Calculated properties

| Formula | Space group | System | Theory | Distance from the In atom to its nearest neighbour, N (charge 0) [Å] | Displacement of the In atom from the lattice site (charge 0) [Å] |
|---|---|---|---|---|---|
| YAl3N4 | Cm | In on Y's site, an ordered alloy | r2SCAN | 2.08 | 0.05 |